We ran DFT-r2SCAN on monoclinic Ti3V2Si4 (space group P2_1/c) and found that its mean distance between the vanadium site and the 7 closest atoms is 2.686 angstrom.